DFT results

Within PET-OMAD-S (machine-learned potential), magnesium tin nitride (MgSnN2) (R3m, rhombohedral) (remark: without LO-TO splitting) is found to have a top optical phonon of 663 cm⁻¹.

Within PBE+U, Bi4CrAl7O18 (P2, monoclinic) is found to have a largest spin moment on one atom of 2.920 μB.

Within MACE-MPA-0 (machine-learned potential), VRuN2 (P-6, hexagonal) is found to have a lowest optical phonon at the zone centre (negative if imaginary) of -94.46 cm⁻¹.

CaZn2P2 (P-3m1, trigonal) was studied in DFT-PBEsol, where its lowest optical phonon at the zone centre (negative if imaginary) equals 92.61 cm⁻¹.

Within DFT-PBE, ScYAlN3 (P3m1, trigonal) is found to have a hole mass (harmonic mean over directions) of 0.423 m_e, a shear modulus (Hill average) of 109.5 GPa, a Young's modulus (Hill average) of 275.6 GPa, an elastic constant C11 of 348.3 GPa and an elastic constant C12 of 126.7 GPa.

CsCl-type TiZn ((001)-plane biaxial strain: -1.6%) was studied in WC, where its volume equals 14.7 Å³ per atom.

Zn2PI (R3m) (at 1.5 GPa) was studied in DFT-PBEsol, where its change in volume equals -4.369 %.

SnGeS4 (P-3m1, trigonal) (+3.38% [11-20]/[0001] shear strain) was studied in vdW-DF-cx, where its calculated band gap equals 0.32 eV.